Computed values

According to MS-B86bl, Ga3AlN4 [P-43m, no. 215] ((001) plane strained biaxially by +2.4%, remaining dimensions unchanged) has a computed band gap of 1.98 eV. As measured, Al0.25Ga0.75N (alloy) has an optical gap of 4.2 eV (film, nanostructure, 10 K, approximate absorption edge, waveguide layer in GaN quantum dot heterostructure, photoluminescence excitation).
According to DFT (r2SCAN), Ba2AlO3Cl [P4/nmm, no. 129] has a density of 5.294 g/cm³, a mean distance to the nearest neighbour of 2.304 Å, a lattice constant a of 3.936 Å, a lattice constant c of 15.60 Å and a mean distance from the Al site to its 5 nearest neighbours of 1.957 Å.
According to BEEF-vdW, Ta2TiC3 [P4/nmm, no. 129] has a density of states within about 0.4 eV of the Fermi level of 0.300 states/eV per atom.
According to rVV10, ScAs3Te6 [R3m, no. 160] has a hole mass (harmonic mean over directions) of 0.217 m_e, a shear modulus (Hill average) of 22.38 GPa, a Young's modulus (Hill average) of 56.27 GPa, an elastic constant C11 of 79.46 GPa and an elastic constant C12 of 23.22 GPa.
At the PET-OMAD-S (machine-learned potential) level, SnPt3O8 [C2/m] shows a volume of 11.0 Å³/atom.
At the DFT-PBEsol level, TiAg2 [P4/nmm, no. 129] shows a volume of 16.6 Å³/atom.
According to DFT-PBEsol, Zn2Ge2P3Sb [C2, no. 5] (using the Zn2Ge2P3As cell parameters) (remark: without LO-TO splitting) has a highest zone-center phonon of 396 cm-1.
According to DFT (r2SCAN), K2CdBr2Cl2 [C2/m, no. 12] (-0.75% biaxial strain parallel to (001)) has a lowest optical phonon at the zone centre (negative if imaginary) of 53.31 cm⁻¹.
At the PET-OMat-S (machine-learned potential) level, HfTiMoZn [P4mm, no. 99] shows a bulk modulus of 119 GPa.
According to TPSS, In2Al3P5 [I-4m2, no. 119] (using the In2Al3As5 cell parameters) has a computed band gap of 1.44 eV.
According to DFT (LDA), KTlO2 [P63/mmc, no. 194] has a computed smallest direct gap of 1.064 eV.
At the r²SCAN+rVV10+SOC level, Ti2TaMoNb2C6 [C2] (-1.5% biaxial strain in the (001) plane) shows a volume of 10.4 Å³/atom.
According to TPSS, MgHgTe2 [Pmn21, no. 31] has a formation energy of -0.47 eV/atom.
At the DFT (r2SCAN) level, ScPtAg [I4mm, no. 107] shows a computed band gap of 0.00 eV.
At the RPA@r²SCAN level, NiCu3Ag [Cm, no. 8] shows an energy of mixing from NiCu4 and NiAg4 in the I4/m structure of 46.90 meV/atom.
According to rMS-RPBEl, Ag2CdSiSe4 [I-42m] (-1% uniaxial strain along [001]) has an energy relative to the unstrained cell of 0.270 meV/atom and a uniaxial stress, positive in tension of -0.284 GPa.
At the SevenNet-l3i5 (machine-learned potential) level, LaPtGe2Sn [I4mm, no. 107] shows a formation energy of -0.70 eV/atom.
According to HSEsol+SOC, Y3GaAlSb5 [R3m, no. 160] has a computed band gap of 0.55 eV.
According to r²SCAN+D3(BJ), PdS2Cl6 [P-1, no. 2] (P = 4 GPa) (remark: without LO-TO splitting) has a highest zone-center phonon of 510 cm-1.
At the MACE-MPA-0 (machine-learned potential) level, Cs2Pd2CoS4 [Fmmm, no. 69] shows a formation energy of -0.72 eV/atom.
At the DFT-PBEsol level, WRhNi4 [F-43m, no. 216] shows a formation energy of -0.11 eV/atom.
According to DFT (r2SCAN), SbTe3 [P4/mmm, no. 123] has a computed band gap of 0.00 eV.
At the DFT (r2SCAN) level, zircon-type scandium orthovanadate shows a lowest optical phonon at the zone centre (negative if imaginary) of 104.5 cm⁻¹.
According to DFT-PBEsol, Ca2La2Ag2SeS5 [Cm, no. 8] has a bulk modulus of 54 GPa.